Computed values

Crystal; Symmetry; System; Functional; Complexity factor of the holes in HSE06; Assured complexity factor of the holes in HSE06; Least vertical distance from the holes' band to the next, near its edge, in HSE06 [eV]; Mean mass of the heavier carrier in HSE06 [mₑ]
orthorhombic Ba2ZnP2; Ibam; carriers: both; hybrid DFT (HSE06); 11.7; 10.6; 0.04; 0.55